Computed values

According to DFT-r2SCAN, NbSn (space group Cmcm, No. 63) has a calculated energy band gap of 0.00 eV.

According to r2SCAN+U, LuTiF6 (space group Immm, No. 71) has a calculated energy band gap of 1.84 eV.

According to DFT-HSE06, BaCdGeS4 (space group Fdd2) has a calculated energy band gap of 3.79 eV. When BaCdGeS4 (Fdd2) is measured, the band gap is 2.58 eV (orthorhombic).

According to DFT-HSE06, Ag2SiSe3 (space group Cmc2_1, No. 36) has a calculated energy band gap of 1.49 eV.

According to DFT-HSE06, MgTiIrIn (space group F-43m, No. 216) has a calculated energy band gap of 1.24 eV.

At the DFT-HSE06 level, C28H29NO5 (space group P1, No. 1) shows a calculated energy band gap of 4.28 eV.

According to r2SCAN+rVV10, CrNbS5 (space group P2_1/m, No. 11) has a calculated energy band gap of 0.00 eV.

At the DFT-HSE06 level, Ba3Pd4Bi2 (space group C2/m) shows a calculated energy band gap of 0.00 eV.

At the DFT-r2SCAN level, LaBi2O6 (space group P-31m, No. 162) shows a calculated energy band gap of 0.00 eV.

At the DFT-HSE06 level, PtPS4 (space group P-1) shows a calculated energy band gap of 0.00 eV.

At the DFT-r2SCAN level, La2Co (space group Pnma, No. 62) shows a calculated energy band gap of 0.00 eV.

At the DFT-HSE06 level, Rb2LaNb2O7Cl (space group P4/mmm, No. 123) shows a calculated energy band gap of 2.90 eV.

At the r2SCAN+U level, CuMn2CrO6 (space group P1, No. 1) shows a calculated energy band gap of 0.10 eV.

At the DFT-HSE06 level, LuBiO4 (space group I4_1/a, No. 88) shows a calculated energy band gap of 2.25 eV.

According to DFT-r2SCAN, ZnPd2Se3 (space group P-3m1) has a calculated energy band gap of 0.00 eV.

According to r2SCAN+U, Sr2NiF8 (space group C2/m, No. 12) has a calculated energy band gap of 1.60 eV.